Calculated properties

compound & space group & functional & remark & calculated direct band gap [eV] \\
\hline
Pb3HgS2Se2 & R3m, #160 & TASK & - & 1.507 \\
intermetallic HfRuAl2 & F-43m, #216 & GW (G₀W₀@r2SCAN) & doubtful: the gap is so narrow that the bands may be crossed or inverted & 0.093 \\
MgCdZnMoO6 & R3, #146 & EV93 & - & 2.269 \\
intermetallic Be4IrAl & F-43m, #216 & DFT-HSE06 & - & 1.459 \\